DFT results

* ordered W0.6Mo0.4 (1 1 0) in No. 12, d_slab = 4.2 Å: GGA-PBE work function φ 4.23 eV
* SbVSe4 in P-6m2: PBE+D3(BJ) DOS within ~0.4 eV of EF 0.513 states/eV per atom, near-EF spin polarization -11.09 %, largest on-site spin moment 0.972 μB